First-principles data

DFT-PBEsol run on F_i at the asymmetric 70° GB (10 6̄ 4̄ 1)/(8 6̄ 2̄ 9̄), hcp Ru, site ranked 57 of 79 by stability with a machine-learned interatomic potential (1 = most stable), 0.99 solute atoms/nm² (remark: not checked against measurements; it moved off that site as it relaxed) finished: solute energy relative to that at its most favourable site in bulk Ru (negative values indicate a segregation tendency) = -2.49 eV